Simulation summary

4H-CSi, point defect La<sub>Si</sub>, 1×10²⁰ cm⁻³ defects of charge -1 on quasi-cubic Si sites of the 4H lattice, ignoring scattering by free carriers | HSE06 (partly with r2SCAN force constants) + T-matrix and Boltzmann transport (remark: the same calculation in r2SCAN missed its lab check on dopants that give free carriers; the defect's scattering is probably a little low; from a small supercell, whose images affect the defect strongly) | mean phonon-defect scattering rate (2 THz) 9.0 ns⁻¹ | mean phonon-defect scattering rate (3 THz) 870 ns⁻¹ | mean phonon-defect scattering rate (4 THz) 100 ns⁻¹ | mean phonon-defect scattering rate (6 THz) 64 ns⁻¹ | mean phonon-defect scattering rate (8 THz) 110 ns⁻¹ | mean phonon-defect scattering rate (12 THz) 100 ns⁻¹
α-Al2O3 [R-3c], Ga on Al's site, charge -2, Ga relaxed off the site, no free-carrier scattering, 1e20 defects/cm³ | HSE06 (partly with r2SCAN force constants) + T-matrix and Boltzmann transport (remark: the same calculation in r2SCAN missed its lab check on dopants that give free carriers; the defect's scattering is probably a little low) | mean phonon-defect scattering rate (2 THz) 2.0 ns⁻¹ | mean phonon-defect scattering rate (3 THz) 90 ns⁻¹ | mean phonon-defect scattering rate (4 THz) 120 ns⁻¹ | mean phonon-defect scattering rate (6 THz) 180 ns⁻¹ | mean phonon-defect scattering rate (8 THz) 210 ns⁻¹ | mean phonon-defect scattering rate (12 THz) 250 ns⁻¹
wurtzite GaN [P6<sub>3</sub>mc, #186], point defect O<sub>N</sub>, defect charge +1, concentration 1e20 cm⁻³, carrier-phonon scattering not included | PBEsol (partly with r2SCAN force constants) + T-matrix and Boltzmann transport (remark: the same calculation in r2SCAN missed its lab check on dopants that give free carriers; the defect's scattering is probably a little low) | mean phonon-defect scattering rate (1 THz) 0.0052 ns⁻¹ | mean phonon-defect scattering rate (1.5 THz) 0.030 ns⁻¹ | mean phonon-defect scattering rate (2 THz) 0.11 ns⁻¹ | mean phonon-defect scattering rate (3 THz) 1.0 ns⁻¹ | mean phonon-defect scattering rate (4 THz) 12 ns⁻¹ | mean phonon-defect scattering rate (6 THz) 16 ns⁻¹
bixbyite In2O3 [Ia-3], B on In's site, C2-symmetric In site, neutral, B relaxed off the site, like an interstitial beside a vacancy, 1e20 defects/cm³ | r2SCAN + T-matrix and Boltzmann transport (remark: this method missed its lab check) | mean phonon-defect scattering rate (0.5 THz) 0.19 ns⁻¹ | mean phonon-defect scattering rate (1 THz) 3.3 ns⁻¹ | mean phonon-defect scattering rate (1.5 THz) 25 ns⁻¹ | mean phonon-defect scattering rate (2 THz) 98 ns⁻¹ | mean phonon-defect scattering rate (3 THz) 130 ns⁻¹ | mean phonon-defect scattering rate (4 THz) 120 ns⁻¹
w-InN, point defect P<sub>In</sub>, defect charge +2, concentration 1e20 cm⁻³, carrier-phonon scattering not included | PBEsol (partly with r2SCAN force constants) + T-matrix and Boltzmann transport (remark: the same calculation in r2SCAN missed its lab check on dopants that give free carriers; the defect's scattering is probably a little low; the host's gap nearly or wholly closes in this functional) | mean phonon-defect scattering rate (0.5 THz) 0.017 ns⁻¹ | mean phonon-defect scattering rate (1 THz) 0.29 ns⁻¹ | mean phonon-defect scattering rate (1.5 THz) 1.8 ns⁻¹ | mean phonon-defect scattering rate (2 THz) 7.9 ns⁻¹ | mean phonon-defect scattering rate (3 THz) 56 ns⁻¹ | mean phonon-defect scattering rate (4 THz) 83 ns⁻¹
w-AlN, point defect Cl<sub>N</sub>, charge state 0, optimized geometry with off-center Cl, 1E20 defects/cc | HSE06 (partly with r2SCAN force constants) + T-matrix and Boltzmann transport (remark: the same calculation in r2SCAN missed its lab check; the change in the bonds probably reaches beyond the atoms calculated) | mean phonon-defect scattering rate (2 THz) 18 ns⁻¹ | mean phonon-defect scattering rate (3 THz) 600 ns⁻¹ | mean phonon-defect scattering rate (4 THz) 140 ns⁻¹ | mean phonon-defect scattering rate (6 THz) 160 ns⁻¹ | mean phonon-defect scattering rate (8 THz) 160 ns⁻¹ | mean phonon-defect scattering rate (12 THz) 190 ns⁻¹
rhombohedral GaInO<sub>4</sub>Zn [R3m, #160], substitutional vanadium on the zinc site, ordered host, 1×10²⁰ defects per cm³ in charge state +3, excluding free-carrier scattering | r2SCAN + T-matrix and Boltzmann transport (remark: this method missed its lab check on dopants that give free carriers; the defect's scattering is probably a little low; the real, disordered material conducts heat much less well) | mean phonon-defect scattering rate (0.5 THz) 0.13 ns⁻¹ | mean phonon-defect scattering rate (1 THz) 2.4 ns⁻¹ | mean phonon-defect scattering rate (1.5 THz) 20 ns⁻¹ | mean phonon-defect scattering rate (2 THz) 200 ns⁻¹ | mean phonon-defect scattering rate (3 THz) 85 ns⁻¹ | mean phonon-defect scattering rate (4 THz) 120 ns⁻¹
wurtzite OZn [P6<sub>3</sub>mc, #186], V_Zn, defect charge -2, concentration 1e20 cm⁻³, carrier-phonon scattering not included | HSE06 (partly with r2SCAN force constants) + T-matrix and Boltzmann transport (remark: the same calculation in r2SCAN missed its lab check on dopants that give free carriers; the defect's scattering is probably a little low; the longest shear waves are probably too slow; a lower structure may have been missed; this charge state may not be the stable one; rough, as an atom is too loosely held to be harmonic) | mean phonon-defect scattering rate (0.5 THz) 0.52 ns⁻¹ | mean phonon-defect scattering rate (1 THz) 6.3 ns⁻¹
ZB AsGa, point defect Na<sub>i</sub>, defect charge +1, concentration 1e20 cm⁻³, carrier-phonon scattering not included | r2SCAN + T-matrix and Boltzmann transport (remark: this method missed its lab check on dopants that give free carriers; the defect's scattering is probably a little low) | mean phonon-defect scattering rate (0.5 THz) 0.010 ns⁻¹ | mean phonon-defect scattering rate (1 THz) 0.21 ns⁻¹ | mean phonon-defect scattering rate (1.5 THz) 1.6 ns⁻¹ | mean phonon-defect scattering rate (2 THz) 18 ns⁻¹ | mean phonon-defect scattering rate (3 THz) 65 ns⁻¹ | mean phonon-defect scattering rate (4 THz) 18 ns⁻¹
zinc-blende GaP [F-43m], Zn on Ga's site, charge -1, no free-carrier scattering, 1e20 defects/cm³ | PBEsol (partly with r2SCAN force constants) + T-matrix and Boltzmann transport (remark: the same calculation in r2SCAN missed its lab check on dopants that give free carriers; the defect's scattering is probably a little low) | mean phonon-defect scattering rate (0.5 THz) 0.0012 ns⁻¹ | mean phonon-defect scattering rate (1 THz) 0.020 ns⁻¹ | mean phonon-defect scattering rate (1.5 THz) 0.13 ns⁻¹ | mean phonon-defect scattering rate (2 THz) 0.85 ns⁻¹ | mean phonon-defect scattering rate (3 THz) 8.4 ns⁻¹
B3 AlAs, point defect Mg<sub>i</sub>, defect charge +2, concentration 1e20 cm⁻³, carrier-phonon scattering not included | PBEsol (partly with r2SCAN force constants) + T-matrix and Boltzmann transport (remark: the same calculation in r2SCAN missed its lab check on dopants that give free carriers; the defect's scattering is probably a little low) | mean phonon-defect scattering rate (0.5 THz) 0.0096 ns⁻¹ | mean phonon-defect scattering rate (1 THz) 0.21 ns⁻¹ | mean phonon-defect scattering rate (1.5 THz) 1.6 ns⁻¹ | mean phonon-defect scattering rate (2 THz) 13 ns⁻¹ | mean phonon-defect scattering rate (3 THz) 89 ns⁻¹ | mean phonon-defect scattering rate (4 THz) 130 ns⁻¹
cubic C [Fd-3m, #227], point defect Li<sub>i</sub>, defect charge -1, concentration 1e20 cm⁻³, carrier-phonon scattering not included | HSE06 (partly with r2SCAN force constants) + T-matrix and Boltzmann transport (remark: the same calculation in r2SCAN missed its lab check on dopants that give free carriers; from a small supercell, whose images affect the defect strongly) | mean phonon-defect scattering rate (4 THz) 0.21 ns⁻¹ | mean phonon-defect scattering rate (6 THz) 1.2 ns⁻¹ | mean phonon-defect scattering rate (8 THz) 4.5 ns⁻¹ | mean phonon-defect scattering rate (12 THz) 41 ns⁻¹ | mean phonon-defect scattering rate (16 THz) 150 ns⁻¹ | mean phonon-defect scattering rate (24 THz) 110 ns⁻¹